DFT results

Within transition-state theory on HSE06-D3(BJ)//r2SCAN+rVV10, the reaction Mo(CO)6 → Mo(CO)5* + CO at a full inhibitor layer of 1,3-dimethylimidazol-2-ylidene (bound by IMe + H* → C5H9N2*; 0.7 per nm²) on amorphous SiO2 with 4.1×10¹⁴ OH/cm² (cell footprint 1.45 nm², gas pressure set to 10 Pa) (remark: not checked against measurements; one patch of a glass that a learned potential made; the slab has a lower form; with estimated vibrations) is found to have an Arrhenius activation energy for desorption of the gaseous product at 250 °C of 0.14 eV and a lg(k_des/s⁻¹) for gaseous product desorption, T = 250 °C of 12.1. The reaction N-H* + MoO2(acac)2 → N-MoO2(acac)* + Hacac (MoO2(acac)2 = bis(acetylacetonato)dioxomolybdenum) on amorphous Si3N4 with 4.3 NH2 and 4.3 NH per nm² (2.33 nm² cell, gas at 10 Pa) was studied in transition-state theory on optB88-vdW//r2SCAN+rVV10 (remark: not checked against measurements; its edge-sharing tetrahedra may be unusually reactive; one patch of a glass that a learned potential made; the slab has a lower form), where its Arrhenius activation energy for desorption of the gaseous product at 250 °C equals 0.71 eV and its lg(k_des/s⁻¹) for gaseous product desorption, T = 250 °C equals 11.4. Within transition-state theory on r2SCAN+rVV10, the reaction [C6H5N]H* + MoCl5 → [C6H5N]MoCl4* + HCl at a full inhibitor layer of aniline (bound by aniline → C6H6N* + H*; 1.7 per nm²), less one molecule per cell, on bare amorphous HfO2 (1.19 nm² cell, gas at 10 Pa) (remark: not checked against measurements; an upper limit; one patch of a glass that a learned potential made; other bonds change too; the reference layer relaxed to a lower form; with estimated vibrations) is found to have an Arrhenius activation energy for desorption of the gaseous product at 400 °C of 0.93 eV, a log10 of the attempt frequency for desorption of the volatile product in s⁻¹ at 400 °C of 14.5 and a lg(k_des/s⁻¹) for gaseous product desorption, T = 400 °C of 7.5.